DFT results

Sr4Ru2CoNiSi4 in I-42m by r2SCAN+rVV10 => enthalpy of formation -0.5 eV atom⁻¹
Ta$_2$GaC MAX phase, Ag on the Ga site, 1 in 8 by DFT (r2SCAN) => DOS near E$_F$ (about ±0.4 eV) 0.342 states/eV per atom
GaAlP$_2$ in P2$_1$/m, neutral P on the Ga site, 32-atom cell, from the pure elements by DFT (LDA) (remark: doubtful: it includes the strain energy of another functional's geometry) => ΔE$_f$ 1.7 eV
Zn3Mo2O9 in P21/m, As substituting for Mo (site 2 of 2), 1 in 4 by DFT (r2SCAN) => energy of substitution 4.7 eV
LaH$_2$Cl, neutral missing Cl atom in a sheet, 72-atom cell by vdW-DF2 => total magnetic moment per cell 1 μB, largest atomic spin magnetic moment 0.100 μB
In6GaAs7 in P1, Ge substituting for As (site 3 of 4), 1 in 14 by DFT (r2SCAN) => length of lattice vector a 6.054 Å, unit cell dimension b 7.371 Å, length of lattice vector c 9.587 Å, average nearest-neighbor distance at the 4-coordinate dopant site 2.602 Å, relative variation of the volume per atom 0.115 %
PbSnS$_2$ in P$\bar{1}$, neutral missing Sn atom, 32-atom cell, from the pure elements by DFT (r2SCAN) (remark: doubtful: the cells may differ in a second way, such as a distortion that only some of them made, so their differences needn't come from the stated change) => ΔE$_f$ 0.3 eV
RbCrS2O8 in P-3 by ωB97X => calculated largest gap near E$_F$ 10.46 eV, calculated gap between the highest occupied and lowest unoccupied levels 10.46 eV, largest atomic spin magnetic moment 2.823 μB
PtAu$_2$ in P$\bar{3}$m1, (10$\bar{1}$1) surface, 11.6 Å film by DFT (LDA) => DOS near E$_F$ (about ±0.2 eV) 0.478 states/eV per atom
ScCoP in Pnma, (0 1 0) surface, 3.7 Å film by MACE-MPA-0 (machine-learned potential) => surface energy 1.8 J m-2
Zr$_2$Ti$_4$MoN$_7$ in P$\bar{1}$, neutral missing Ti atom (site 2 of 2), 42-atom cell, from the pure elements by DFT (LDA) (remark: doubtful: it includes the strain energy of another functional's geometry) => ΔE$_f$ 3.4 eV
HfNb2CN2 in I4mm, F substituting for C, 1 in 5 by hybrid DFT (HSE06) => DOS near E$_F$ (about ±0.4 eV) 0.268 states/eV per atom
CoCu$_3$Sn$_6$ in P2$_1$/c by DFT-PBEsol => Debye temperature derived from elastic moduli 222.0 K
AuSnSb in F$\bar{4}$3m by DFT (LDA) => DOS near E$_F$ (about ±0.4 eV) 0.393 states/eV per atom
Ta$_4$Pt$_2$CoNiCu$_4$Al$_4$ in I$\bar{4}$2m by DFT (LDA) (remark: doubtful: it includes the strain energy of another functional's geometry) => Ta$_2$PtNiCu$_2$Al$_2$–Ta$_2$PtCoCu$_2$Al$_2$ mixing energy (P$\bar{4}$m2 endmembers as reference) -0.452 meV atom⁻¹
Y$_4$As$_3$Te in P6$_3$/mmc, I on the Te site, 1 in 6 by r2SCAN+SOC => DOS near E$_F$ (about ±0.4 eV) 0.286 states/eV per atom